| crystal | symmetry | case | functional | remark | result |
|---|---|---|---|---|---|
| a-SiO2 with an OH site density of 4.1 sites/nm² | - | reaction MoOF4 → MoOF3* + F* at a full inhibitor layer of bis(dimethylamino)dimethylsilane (bound by SiMe2(NMe2)2 + H* → SiC4H12N* + C2H7N; 2.1 per nm²), 1.45 nm² cell, gas at 10 Pa | transition-state theory on rev-vdW-DF2//r2SCAN+rVV10 | not checked against measurements; from a constrained structure, not a true saddle; one patch of a glass that a learned potential made; the slab has a lower form; with estimated vibrations | log10(k/s⁻¹) from the adsorbed state at 400 °C -0.2 |
| wurtzite Al0.83Sc0.17N with O on 12.5% of the anion sites and compensating vacancies on 4.17% of the cation sites | - | stress-free, one quasi-random Al38Sc8N42O6 cell | DFT-r2SCAN | the same calculation in HSE06 missed its lab check | computed VBM–CBM gap (counting any defect levels) 3.50 eV |
| AlN (aluminum nitride) | P6_3mc, no. 186 | ordered Si-for-Al substitution (1 per 8 Al sites), wurtzite structure, neutral Al7SiN8 cell of symmetry P3m1, in tension along [0001], other stresses relaxed | DFT-r2SCAN | run without spin, though a magnetic state lies lower at the highest stress | lateral strain ε_lat normal to the plane containing the load axis and [2-1-10] at 1% longitudinal tensile strain -0.2 %; lateral strain ε_lat normal to the plane containing the load axis and [2-1-10] at 2.5% longitudinal tensile strain -0.6 %; lateral strain ε_lat normal to the plane containing the load axis and [2-1-10] at 5% longitudinal tensile strain -1.0 %; lateral strain ε_lat normal to the plane containing the load axis and [2-1-10] at 7.5% longitudinal tensile strain -1.4 %; lateral strain ε_lat normal to the plane containing the load axis and [2-1-10] at 10% longitudinal tensile strain -1.6 %; lateral strain ε_lat normal to the plane containing the load axis and [2-1-10] at 12.5% longitudinal tensile strain -1.8 % |
| GaAl7N8 | Cm | P on Ga's site, an ordered alloy, in the growth that favours it most, with chemical potentials relative to the elements of -0.78 eV for P and -0.27 eV for Ga | r2SCAN with HSE06 band edges | not checked against measurements | formation energy in the +2 charge state with the Fermi level at the valence band maximum -3.45 eV; formation energy in the 0 charge state with the Fermi level at the valence band maximum 4.62 eV; ΔHf (EF = E_VBM + Eg/2) 1.78 eV |
| Ti_S in free-standing monolayer 2H-WS2 | - | - | dielectric-dependent range-separated hybrid r2SCAN | such values missed their lab check | (+/0) CTL above the VBM 0.74 eV; (+/0) CTL below the CBM 2.19 eV; Fermi-level position of the +1/0 charge-state transition, with the vacuum level as zero -5.69 eV; (0/-) CTL above the VBM 2.54 eV; (0/-) CTL below the CBM 0.39 eV; Fermi-level position of the 0/-1 charge-state transition, with the vacuum level as zero -3.89 eV |
| zinc-blende Ge0.5Si0.5 | - | manganese substituting for silicon, ordered model, neutral, 3 unpaired electrons, 1e20 defects/cm³ | r2SCAN + T-matrix and Boltzmann transport | this method missed its lab check; leaves out scattering by the defect's spin or reorientation; rough, as its electronic state depends on the k-points; the real, disordered material conducts heat much less well; sensitive to a small gap between the defect's levels | phonon thermal conductivity kph at room temperature for a Casimir length of 20 nm 6.81 W/m-K; phonon thermal conductivity kph at room temperature for a Casimir length of 100 nm 12.1 W/m-K; phonon thermal conductivity kph at room temperature for a Casimir length of 1000 nm 17.9 W/m-K |
| amorphous mixed oxide of indium, gallium and zinc in the atomic proportions 1:3:2 | - | O atom (neighbours Ga at 1.84 Å (which has 4 O), Ga at 1.84 Å (4 O), Zn at 2.00 Å (4 O)), defect-free, quenched sample 1, rearranged to a lower form, 1 eV broadening, energy scale calibrated to ZnO's measured peak | LAK with a full core hole on r2SCAN geometries | not checked against measurements; a learned potential made the glass | peak absorption cross section at the oxygen K edge (1st peak out of 3) 1.12 Mb; peak absorption cross section at the oxygen K edge (2nd peak out of 3) 1.21 Mb; O K-edge XANES intensity at the top of peak 3 of 3 (as a cross section) 0.36 Mb |
| a-InGaZnO4 obtained at a quenching rate of 270 K ps⁻¹ | - | O atom (bonded to 2 Ga and 1 Zn; 2.75 Å from the defect) at interstitial H (charge -1; as H on metal; nearest metals Zn at 1.6 Å, In at 1.8 Å, Ga at 2.5 Å, Zn at 3.0 Å and In at 3.2 Å) | LAK on r2SCAN geometries | such values missed their lab check; a learned potential made the glass; usually not the lowest form at this charge | C_Q(¹⁷O) 4.80 MHz |
| hydroxylated α-Al2O3(0001) (15.3 bridging OH/nm²) | - | band of the Hf-O stretch of O bonded to C and Hf (one mode per cell) at the reacting site after the step O-H* + Hf(MeCp)2Me(OMe) → O-Hf(MeCp)2(OMe)* + CH4, 1.4 nm² cell | rev-vdW-DF2 | not checked against measurements; the product may have lower forms; less sure, as it couples to atoms that were held | integrated IR absorption intensity per cell, polarised along the surface normal 0.0 km/mol |
| wurtzite zinc(II) oxide | P6_3mc, no. 186 | iron substituting for zinc, charge +1, spin 5/2, about C3v symmetry, nucleus: Zn with 4 O at 1.95 to 2.04 Å, 3.24 Å from the atom with the most spin, mean of 3 alike | DFT-HSE06 | - | zinc-67 nuclear quadrupole coupling constant (NQCC) 14.2 MHz; electric field gradient asymmetry parameter 0.16; Voronoi atomic spin population ρ 0.004 electrons; atomic p spin population ρp (PAW sphere) 0.001 electrons; atomic d spin population ρd (PAW sphere) 0.003 electrons |
| zinc-blende AlP | F-43m | Ni on Al's site | r2SCAN with HSE06 band edges | such peaks were too low in GaN; this method missed its lab check on levels | peak emission energy Eem for hole capture at charge -1 (if radiative) 0.95 eV |
| the reaction CH3OH* → CH3* + OH* on Si-terminated CoSi2(111) | - | - | rev-vdW-DF2 | not checked against measurements | reaction energy at infinite separation of the adsorbed species -1.20 eV |